First-principles data

DFT (PBEsol) run on SrPt₂Al₂ in I4/mmm, #139 finished: magnetic moment = 0.00 μB/atom
r²SCAN+rVV10 run on KCl₃ in Pnnm, #58 finished: magnetic moment = 0.00 μB/atom
r²SCAN+rVV10 run on Ta2AlC MAX phase in P63/mmc finished: magnetic moment = 0.00 μB/atom
DFT (r2SCAN) run on Zr₅Si₃O in P6₃/mcm, #193 finished: magnetic moment = 0.00 μB/atom
r²SCAN+D4 run on demicheleite-(I) (BiSI) in Pnma, #62 finished: magnetic moment = 0.00 μB/atom
r²SCAN+rVV10 run on KGeBr₃ in Pna2₁, #33 finished: magnetic moment = 0.00 μB/atom
r²SCAN+rVV10 run on Ba₃Mn₂Cd₄Sb₆ in I4/mmm, #139 finished: magnetic moment = 0.00 μB/atom
r²SCAN+rVV10 run on MgBeCl4 in P-42c finished: magnetic moment = 0.00 μB/atom
DFT (r2SCAN) run on ZrCd in P4/nmm, #129 finished: magnetic moment = 0.00 μB/atom
DFT (r2SCAN) run on PbNb₂O₆ in C2/c, #15 finished: magnetic moment = 0.00 μB/atom
DFT (r2SCAN) run on ScAgBe₄ in Cmmm, #65 finished: magnetic moment = 0.00 μB/atom
r²SCAN+rVV10 run on Pb₂SnCl₆ in P2₁/c, #14 finished: magnetic moment = 0.00 μB/atom
hybrid DFT (HSE06) run on Na₃LiTi₂O₆ in P1, #1 finished: magnetic moment = 0.00 μB/atom
DFT (r2SCAN) run on Ba₂MgAl₃ in R3̄m, #166 finished: magnetic moment = 0.00 μB/atom
DFT (PBE) run on YRhBi in F4̄3m, #216 finished: magnetic moment = 0.00 μB/atom
DFT (r2SCAN) run on NaNb₄O₆ in P4/mmm, #123 finished: magnetic moment = 0.00 μB/atom